DFT results

tetragonal Mg3GeS4 (I-42m) by SevenNet-0 (machine-learned potential) => volume 24.5 Å³/atom
tetragonal RbN3 (rubidium azide) (P4/mmm) by RPA@r²SCAN => formation energy per atom 0.00 eV per atom; vs lab value: RbN3 (I4/mcm): formation enthalpy -0.42 kJ/mol (298 K)
Ti6LiZn2Sn3 (C2/m) by hybrid DFT (HSE06) => computed band-gap energy 0.00 eV
orthorhombic TaPt2 (Immm), pressurized to 6 GPa by DFT (PBEsol) => lowest optical phonon frequency at Γ (imaginary shown as negative) 114.7 cm^-1
tetragonal RbNaMg2Bi2 (P4mm) by DFT (PBEsol) => volume 32.8 Å³/atom
trigonal TlLaHgBr6 (P312), pressurized to 1 GPa by LAK => computed band-gap energy 2.31 eV
cubic Ba2YAsO6 (Fm-3m), in the unit cell of Ba2ScAsO6 by evGW0@r²SCAN => computed E_g (direct) 6.486 eV
SrCaZnGa (Amm2) by AM05 => mean density of states in a window of roughly ±0.2 eV centred on E_F 0.747 states/eV per atom, ⟨v_F⟩ 3.744 10⁵ m/s
tetragonal B2NP (P-4m2), (110) plane strained biaxially by -3% by DFT (r2SCAN) => out-of-plane strain normal to (110) 1.286 %
HfTi2Pt9 (P-3m1) by DFT (PBEsol) => polycrystalline longitudinal sound velocity 4.798 km s⁻¹, isotropic aggregate V_S 2.570 km s⁻¹, θ_D from the mean sound velocity 345.1 K
Tl2Ga2AlAs5 (R3m) by PET-OMAD-S (machine-learned potential) => elastic stiffness constant C44 22.96 GPa, VRH Poisson's ratio 0.299, polycrystalline longitudinal sound velocity 3.814 km s⁻¹, isotropic aggregate V_S 2.042 km s⁻¹, θ_D from the mean sound velocity 230.2 K
monoclinic Ta4NbW (C2/m), (010) plane strained biaxially by +0.8% by DFT (r2SCAN) => maximum first-shell bond length around niobium 2.848 Å, out-of-plane strain normal to (010) -0.798 %
tetragonal ScW (P4/nmm) by DFT (PBEsol) => in-plane ρλ product 12.40 10⁻¹⁶ Ω m², c-axis resistivity–mean free path product 26.98 10⁻¹⁶ Ω m²
tetragonal Y3Rh2Ag (P4/mmm), (001) plane strained biaxially by +0.75% by DFT (r2SCAN) => avg. in-plane stress (+ = tension) 0.901 GPa
trigonal GaAl2P3 (P3m1), (0001) plane strained biaxially by -3.6% by DD-RSH-CAM => computed E_g (direct) 3.339 eV
monoclinic Fe6Co4NiPd (C2/m) by EAM (force field) (remark: doubtful: it relaxed to a cell whose proportions differ from the given one's by over 8%) => lowest optical phonon frequency at Γ (imaginary shown as negative) 70.90 cm^-1
cubic Cs2HgGeCl6 (Fm-3m) by DFT (PBEsol) => compression modulus 33 GPa
hexagonal TaNb5N6 (P-6) by DFT-LDA => mean density of states in a window of roughly ±0.4 eV centred on E_F 0.166 states/eV per atom, ΔE_mix vs. P-62m TaN and P-62m NbN -5.630 meV per atom
HfIr2 (Cmmm) by hybrid DFT (HSE06) => lowest optical phonon frequency at Γ (imaginary shown as negative) 78.66 cm^-1
tetragonal NbWRu6Si4 (I4/mmm) by DFT (PBEsol) => volume 13.1 Å³/atom
tetragonal SiGe7 (P-4m2) by hybrid DFT (HSE06) (remark: without LO-TO splitting) => ω_max(Γ) 404 cm^-1
orthorhombic Pb2Ga2O5 (Ima2) by MACE-MPA-0+D3(BJ) (machine-learned potential) => formation energy per atom -1.63 eV per atom
orthorhombic Ca2CdSbBi (Cmc21) by PET-OMAD-S+D3(BJ) (machine-learned potential) => polycrystalline shear modulus in the Voigt-Reuss-Hill approximation 24.98 GPa, Young's modulus (Voigt–Reuss–Hill average) 62.39 GPa, VRH Poisson's ratio 0.249, polycrystalline longitudinal sound velocity 3.430 km s⁻¹, isotropic aggregate V_S 1.984 km s⁻¹, θ_D from the mean sound velocity 217.5 K
AlNbO4 (Cmmm), +2% biaxial strain in the (100) plane by DFT (r2SCAN) => volume 10.7 Å³/atom